Simulation summary

transition state of the gas-phase protolysis Pt(CH3)(cod)(OH) + H2O → Pt(cod)(OH)2 + CH4, singlet path; cod: 1,5-cyclooctadiene by ωB97X-D3(BJ) => magnitude of ν_imag 1436 cm-1, Hirshfeld charge of the first reactant fragment 0.18 e
atomic H adsorbed on Ru/Si-terminated CsCl-type RuSi(110) precovered with 9.3 SiCl per nm², 0.97 nm² cell by rev-vdW-DF2 (remark: the surface itself rearranges; an adsorbed state may be short-lived; the layer has a lower arrangement that the search missed) => adsorbate net charge from Bader charge analysis -0.15 e, adsorbate-induced work function change 0.30 eV, highest-frequency harmonic mode of the adsorbate 1837 cm-1
amorphous HfO2 sandwiched between W(110) electrodes with 6.2 additional O atoms/nm², Hf atom (bonded to 7 O at 2.04 to 2.50 Å; bonded to the added O; 3.2 Å into the amorphous HfO2 from the electrode's outer plane) at interstitial O (1.4 Å outside the electrode's outer plane) in a stack by r²SCAN ΔSCF (remark: atoms' shifts narrowly missed their lab check; one small model of the interface; the stack has a lower, rebuilt form; a final state screened by an electron from the metal, up to 1 eV under the poorly screened one; the oxide's binding energies are probably too high) => Hf 4f binding energy relative to gas-phase HfF4 (solid referenced to the Fermi level, gas to the vacuum level) -7.98 eV
N on Si's site with added H near the interface of pseudomorphic Si0.75Ge0.25 on Si(001), at a depth of 0.3 Å in the Si0.75Ge0.25 from interface 1 by HSE06 (remark: one site in one model) => total spin moment in charge state +1 1 Bohr magnetons, Hirshfeld spin on the main spin-bearing atom, Ge, q = +1 0.41 Bohr magnetons
rock salt Zn0.67Mg0.33O with Sr on 16.7% of the cation sites, stress-free, one quasi-random Zn24Mg16Sr8O48 cell by r²SCAN+rVV10 => Q_Bader(Zn), mean 1.28 e, Q_Bader(Mg), mean 1.75 e, Q_Bader(Sr), mean 1.52 e, Q_Bader(O), mean -1.48 e
α-cristobalite SiO2(101) surface with 4.9 single silanol groups per nm², band of the bend of OH bonded to Ga (one mode per cell) at the reacting site after the step Ga-O-H* + HfCl4 → Ga-O-HfCl3* + HCl (earlier: GaMe3 binds at O-H and loses Me as CH4, then H2O replaces the grafted group's Me with OH, releasing CH4 (twice)), cell covering 1.6 square nanometres by PBEsol (remark: such values missed their lab check in r2SCAN+rVV10; another conformer than in r2SCAN+rVV10; the product may have lower forms) => harmonic normal-mode frequency 883 cm-1
the reaction H2O* → OH* + H* on Ru(0001) precovered with 9.8 CO per nm², 1.02 nm² cell by optB88-vdW//rev-vdW-DF2 (remark: the same calculation in rev-vdW-DF2 missed its lab check on clean surfaces' barriers) => forward activation barrier from the adsorbed reactant 1.40 eV, reverse activation barrier from the separately adsorbed products 1.38 eV, ETS(covered) − ETS(clean), both relative to the gas phase 0.09 eV
aqueous conversion of [Ga(C5H7NO4)(H2O)3]⁺ (octahedral, singlet, ligand bound by 1 amine N and 2 carboxyl O) to [Ga(C5H8NO4)(OH)(H2O)2]⁺ (octahedral, singlet, ligand bound by 1 amine N and 2 carboxyl O, protonated at carboxyl O), balanced by liquid water; ligand, in any protonation state: L-glutamate by r²SCAN-D4/SMD//B3LYP-D4 with no outer waters (remark: not checked against measurements) => standard Gibbs energy change at 25 °C 4.7 kJ mol⁻¹
V_O+NH near the interface of amorphous Al2O3 on amorphous InGaZnO4, in the amorphous Al2O3, 0.4 Å away from interface 2 by HSE06 (remark: one site in one model; the passivant doesn't stay bonded at the defect; includes a wider rearrangement of the stack; an unsure charge correction; this method missed its lab check) => (+6/+5) charge transition level above the VBM of amorphous InGaZnO4 1.05 eV, (+5/0) charge transition level above the VBM of amorphous InGaZnO4 1.91 eV
Ni3Sn4 [No. 12], Ni3Sn4-type structure, axes b < c < a, β = 105°, in shear on (010) along [001], other stresses relaxed by r2SCAN => separation of the nickel–tin neighbours most extended by the load when sheared to 17.5% strain 2.916 Å, separation of the nickel–tin neighbours most extended by the load when sheared to 21% strain 3.037 Å, separation of the nickel–tin neighbours most extended by the load when sheared to 22.8% strain 3.137 Å, separation of the nickel–tin neighbours most extended by the load when sheared to 24.5% strain 3.268 Å
vanadium disilicide [No. 180], freestanding nanowire (growth direction [0001], diameter 0.61 nm), 15-atom V5Si10 repeat unit, axial transport at 300 K by PBEsol on rescaled r²SCAN geometries (remark: not checked against measurements; partly reconstructed from the ideal cut; functionals differ widely on its moments; its moments gain little, and may vanish with more k-points) => ballistic conductance 1.51 G₀, G_ballistic/A 0.396 ×10¹⁵ S/m², area-normalized ballistic conductance relative to bulk 0.906, conductivity relative to bulk at the same constant relaxation time 0.529, ratio of majority-spin to total ballistic conductance 46 %
clean cubic TaN(100) in a distorted geometry, surface N atom (bonded to 4 Ta, and to Al of the adsorbate; 0.3 Å above the adsorbate-free surface's top heavy atom) beside intact adsorbed AlMe2(OiPr), surface coverage 0.65 nm⁻² by PBEsol ΔSCF on r²SCAN+rVV10 geometries (remark: its lab check passed, but had no case like this; the thin slab distorts; the surface is metastable, as it has a lower form; the slab is probably too thin, so it may be 0.4 eV off) => EB(N 1s) (EF = 0, calibrated to one experimental line) 397.93 eV, N 1s chemical shift referenced to the substrate's own N 1s line -0.71 eV
a free-standing (101) film of 8 cation layers cut from polar orthorhombic (Pca21) Hf0.5Zr0.5O2, polar axis c, Hf and Zr in alternate planes, with 3 H2O taken up on each face and 1 × (H⁺ taken off on the positive face and H⁺ added on the negative face) per 37 Å² cell by one-shot HSE06 on r²SCAN+rVV10 orbitals and geometries (remark: not checked against measurements; sensitive to the arrangement of H; the k-mesh can miss a band edge) => EA (bulk band edge, negative polar face) 0.54 eV
(-111) facet of monoclinic HfO2 hydroxylated to 2.3 terminal and 2.3 bridging OH sites per nm², band of the antisymmetric In-C stretch of CH3 bonded to In (one mode per cell) at the reacting site after the step O-H* + InMe3 → O-InMe2* + CH4, cell covering 1.3 square nanometres by r²SCAN+rVV10 (remark: noisy force constants; the product may have lower forms) => Cartesian interatomic force constant along the bond 10.0 eV/Å²
InGaZnO4 (amorphous, low density, 4.75 g/cm³), Zn atom (bonded to 4 O; 3.97 Å from the defect) at an O vacancy (charge +2; the missing O was bonded to 2 In and 1 Ga; nearest metals Ga at 2.1 Å, In at 2.3 Å, In at 3.2 Å, In at 3.2 Å and Zn at 4.0 Å) by HSE06 on r²SCAN geometries (remark: such values missed their lab check; a learned potential made the glass; includes a lasting rearrangement of the glass; the sign means little, as η is near 1) => ⁶⁷Zn quadrupole coupling constant (C_Q) -24.0 MHz
β-Si3N4(0001) at surface densities of 6.0 Cl nm⁻² and 6.0 NH nm⁻², etch step (*N)2(*NH)SiCl + HF(g) + HF(g) → (*N)2SiClF + *NH2 + HF(g) (HF breaking the Si-N back bond (to *NH), with a second HF as the proton's relay), computational cell spanning 1.50 nm² in the surface plane by HSE06-D3(BJ)//r²SCAN+rVV10 with a ωB97M-V cluster correction (remark: not checked against measurements; the path runs on past a lower adduct) => ΔE (separated reactants → separated products) 1.43 eV, E(adsorbed products) − E(separated reactants) 1.17 eV, desorption energy E_des of the volatile product 0.26 eV